Calculated properties

r2SCAN+U predicts that Ba7MnFe6F34 (space group C2/m) has a nearest-neighbour bond length d(Fe–F) of 1.91 Å, a nearest-neighbour bond length d(Mn–F) of 2.03 Å and a nearest-neighbour bond length d(Ba–F) of 2.61 Å.
r²SCAN predicts that Ag₂Si₂O₅ (space group Pbcn) has a nearest-neighbour bond length d(Si–O) of 1.60 Å and a nearest-neighbour bond length d(Ag–O) of 2.28 Å.
r2SCAN+rVV10 gives Cs₅Nb₂S₄Br₉ (space group Immm) a minimum S–S interatomic distance of 2.01 Å, a nearest-neighbour bond length d(Nb–S) of 2.50 Å, a nearest-neighbour bond length d(Nb–Br) of 2.70 Å and a nearest-neighbour bond length d(Cs–Br) of 3.49 Å.
r2SCAN+rVV10 gives Ba₃MnUS₆ (space group R-3c) a nearest-neighbour bond length d(Mn–S) of 2.59 Å, a nearest-neighbour bond length d(U–S) of 2.72 Å and a nearest-neighbour bond length d(Ba–S) of 3.14 Å.
r²SCAN gives FeIr₃ (space group Pm-3m) a nearest-neighbour bond length d(Fe–Ir) of 2.69 Å.
r²SCAN gives AgCuF₄ (space group P2₁/c) a nearest-neighbour bond length d(Cu–F) of 1.88 Å and a nearest-neighbour bond length d(Ag–F) of 2.09 Å.
r2SCAN+U predicts that SrV₆O₁₁ (space group Cc) has a nearest-neighbour bond length d(V–O) of 1.75 Å and a nearest-neighbour bond length d(Sr–O) of 2.69 Å.
r²SCAN predicts that Ba₂Cu₂AlF₁₁ (space group P3₂) has a nearest-neighbour bond length d(Al–F) of 1.77 Å, a nearest-neighbour bond length d(Cu–F) of 1.88 Å and a nearest-neighbour bond length d(Ba–F) of 2.66 Å.
r²SCAN predicts that NaLiS (space group P4/nmm) has a nearest-neighbour bond length d(Li–S) of 2.45 Å and a nearest-neighbour bond length d(Na–S) of 2.81 Å.
r²SCAN gives Sr₃Zr₂Nb₂O₁₂ (space group R-3m) a nearest-neighbour bond length d(Nb–O) of 1.97 Å, a nearest-neighbour bond length d(Zr–O) of 2.07 Å and a nearest-neighbour bond length d(Sr–O) of 2.78 Å.
r2SCAN+U predicts that Ti₂V₄O₉ (space group P-3c1) has a nearest-neighbour bond length d(Ti–O) of 1.90 Å and a nearest-neighbour bond length d(V–O) of 2.02 Å.
r2SCAN+rVV10 predicts that CsYbCoS₃ (space group Cmcm) has a nearest-neighbour bond length d(Co–S) of 2.25 Å, a nearest-neighbour bond length d(Yb–S) of 2.69 Å and a nearest-neighbour bond length d(Cs–S) of 3.49 Å.